Calculations on Ba2SrS3 [No. 71] with r²SCAN yield a mh* (harmonic average over directions) of 0.610 m_0.

Calculations on Be2Mg2Se3Te [R3m] with r²SCAN yield a mh* (harmonic average over directions) of 0.432 m_0.

With PBEsol, we obtain for Mg2Hg2S3Se [No. 156] (remark: doubtful: the gap is so narrow that the bands may be inverted) a mh* (harmonic average over directions) of 0.195 m_0.

With r2SCAN+rVV10, we obtain for Tl3Cd2Cl7 [No. 139] (remark: doubtful) a mh* (harmonic average over directions) of 1.711 m_0.

Calculations on HgCd5Se2Te4 [No. 156] with r²SCAN yield a mh* (harmonic average over directions) of 0.173 m_0.

Calculations on CsTlI2 [No. 160] with TASK (remark: doubtful) yield a mh* (harmonic average over directions) of 2.182 m_0.

Calculations on V4Se4Br3Cl [No. 8] with r2SCAN+D3(BJ) yield a mh* (harmonic average over directions) of 1.330 m_0, a G_VRH of 20.61 GPa, a modulus of elasticity (Hill average) of 50.93 GPa, a highest Gamma-point phonon wavenumber of the calculated cell of 336.1 1/cm, a largest atomic spin magnetic moment of 1.967 μ_B and a Poisson's ratio (Voigt–Reuss–Hill average) of 0.236.

With PBEsol, we obtain for CuIn4AlTe8 [No. 111] a mh* (harmonic average over directions) of 0.164 m_0, a G_VRH of 15.46 GPa, a modulus of elasticity (Hill average) of 39.28 GPa, an elastic stiffness constant C11 of 40.95 GPa and an elastic stiffness constant C12 of 20.03 GPa.

With r²SCAN, we obtain for Au3NbSe2Te2 [Cmm2] a mh* (harmonic average over directions) of 0.333 m_0.

Calculations on ScSi2NbO8 [No. 82] with r²SCAN yield a mh* (harmonic average over directions) of 1.515 m_0.

With r²SCAN, we obtain for RbPtO6Cl [No. 149] (remark: doubtful) a mh* (harmonic average over directions) of 6.591 m_0.

With PBEsol, we obtain for KLaSe2 [No. 164] a mh* (harmonic average over directions) of 0.617 m_0, a G_VRH of 17.10 GPa, a modulus of elasticity (Hill average) of 43.72 GPa, an elastic stiffness constant C11 of 64.20 GPa and an elastic stiffness constant C12 of 25.62 GPa.

Calculations on Na2GeCl4 [Cmmm] with r²SCAN yield a mh* (harmonic average over directions) of 2.151 m_0 and a highest Gamma-point phonon wavenumber of the calculated cell of 222.3 1/cm.

Calculations on SrLuAgSe3 [Cmcm] with r2SCAN+D3(BJ)-ATM yield a mh* (harmonic average over directions) of 0.439 m_0.

With PBEsol, we obtain for Sr3AsBi [Pmmn] a mh* (harmonic average over directions) of 0.704 m_0, a G_VRH of 20.22 GPa, a modulus of elasticity (Hill average) of 50.54 GPa, a Poisson's ratio (Voigt–Reuss–Hill average) of 0.249 and a speed of sound (longitudinal, polycrystalline) of 3.426 km/s.

Calculations on CoSiO3 [No. 51] with r2SCAN+rVV10 yield a mh* (harmonic average over directions) of 2.752 m_0 and a largest atomic spin magnetic moment of 2.601 μ_B.

Calculations on Ba4SiGeO8 [No. 31] with r2SCAN+rVV10 (remark: doubtful) yield a mh* (harmonic average over directions) of 3.499 m_0.

Calculations on AlGa5N6 [No. 146] with r²SCAN yield a mh* (harmonic average over directions) of 0.498 m_0, a G_VRH of 115.6 GPa, a modulus of elasticity (Hill average) of 290.7 GPa, an elastic stiffness constant C11 of 369.1 GPa and an elastic stiffness constant C12 of 134.6 GPa.

Calculations on KRbAg2O4 [No. 38] with LDA (remark: doubtful) yield a mh* (harmonic average over directions) of 6.022 m_0.

Calculations on MgZn3Hg2S5Se [No. 8] with r²SCAN yield a mh* (harmonic average over directions) of 0.360 m_0, a highest Gamma-point phonon wavenumber of the calculated cell of 353.8 1/cm and a ΔE_mix vs. Cm MgZn5S5Se and Cm MgHg5S5Se of 13.10 meV per atom.

Calculations on CaSnSe2 [No. 123] with HLE16 yield a mh* (harmonic average over directions) of 0.089 m_0.

Calculations on Cs2NaP [No. 194] with rSCAN yield a mh* (harmonic average over directions) of 2.589 m_0.

Calculations on La2SeSCl2 [Pmn21] with r2SCAN+D4 yield a mh* (harmonic average over directions) of 0.750 m_0 and a highest Gamma-point phonon wavenumber of the calculated cell of 254.0 1/cm.

With PBEsol, we obtain for LuCdPO [No. 166] a mh* (harmonic average over directions) of 0.401 m_0, a G_VRH of 49.75 GPa, a modulus of elasticity (Hill average) of 127.9 GPa, an elastic stiffness constant C11 of 159.1 GPa and an elastic stiffness constant C12 of 74.31 GPa.

Calculations on Cs2SrCl4 [No. 139] with PBEsol yield a mh* (harmonic average over directions) of 3.088 m_0.

With vdW-DF2, we obtain for ScBr2Cl [No. 12] a mh* (harmonic average over directions) of 1.235 m_0 and a highest Gamma-point phonon wavenumber of the calculated cell of 298.2 1/cm.

Calculations on Au2In2S3Se [No. 5] with r2SCAN+SOC (remark: doubtful) yield a mh* (harmonic average over directions) of 1.071 m_0.

Calculations on MgSc2HfO6 [No. 146] with MGGAC (remark: doubtful) yield a mh* (harmonic average over directions) of 5.204 m_0.

Calculations on YScAl2O6 [No. 148] with PBEsol yield a mh* (harmonic average over directions) of 1.230 m_0, a G_VRH of 88.33 GPa, a modulus of elasticity (Hill average) of 224.4 GPa, an elastic stiffness constant C11 of 341.9 GPa, an elastic stiffness constant C12 of 124.0 GPa and an elastic stiffness constant C13 of 76.82 GPa.

With PBEsol, we obtain for GaAlBSb3 [No. 20] a mh* (harmonic average over directions) of 0.142 m_0, a G_VRH of 39.63 GPa, a modulus of elasticity (Hill average) of 98.71 GPa, a Poisson's ratio (Voigt–Reuss–Hill average) of 0.245 and a calculated Vickers hardness (empirical relation) of 5.984 GPa.

With MN12-L, we obtain for CsPdO6I [P312] (remark: doubtful) a mh* (harmonic average over directions) of 3.634 m_0.

With PBEsol, we obtain for CaZnSe2 [No. 166] a mh* (harmonic average over directions) of 0.323 m_0, a G_VRH of 22.81 GPa, a modulus of elasticity (Hill average) of 61.22 GPa, an elastic stiffness constant C11 of 97.45 GPa and an elastic stiffness constant C12 of 53.69 GPa.